First-principles data

Calculations on tetragonal KMgSb in P4/nmm ((110) biaxial strain, ε = -3%) with LDA (remark: without LO-TO splitting) yield a highest-frequency Γ mode without LO–TO splitting of 279 1/cm.
Calculations on hcp Cu in P63/mmc (+3% biaxial strain in the (11-20) plane) with PBEsol (remark: doubtful) yield a strain energy per atom of 13.61 meV per atom and an average of the two in-plane principal stresses (tension taken as positive) of 8.408 GPa.
Calculations on MnCoSb2As2 in Pm (at 16 GPa) with PBE yield a magnetic moment of 0.13 μB/atom.
With PET-OMat-S+D3(BJ) (machine-learned potential), we obtain for monoclinic Cd4SSeTe2 in Pm a lowest zone-center optical phonon frequency (negative if imaginary) of 16.39 1/cm.